First-principles data

DD-RSH-CAM predicts that ScAuOSe (P21) has a theoretical widest band gap in the vicinity of the Fermi level of 2.529 eV and a theoretical energy gap between occupied and unoccupied states of 2.529 eV.

HSEsol predicts that a neutral missing O atom in Rb2AsOF5 (#107) (cell size N_atoms = 36) has a theoretical widest band gap in the vicinity of the Fermi level of 5.050 eV and a theoretical energy gap between occupied and unoccupied states of 5.050 eV.

RS-DDH predicts that a neutral Li vacancy (site 5 of 5) in Li8TeSe3O16 (P2) (28-atom cell) (remark: doubtful: the cell, or its vacuum, may be too small for this result) has a theoretical widest band gap in the vicinity of the Fermi level of 3.966 eV, a theoretical energy gap between occupied and unoccupied states of 3.966 eV and a largest atomic spin magnetic moment of 0.447 Bohr magnetons.

HSEsol predicts that K replacing Na in NaBH3 (#2) (substitution level 1/12) has a theoretical widest band gap in the vicinity of the Fermi level of 5.725 eV and a theoretical energy gap between occupied and unoccupied states of 5.725 eV.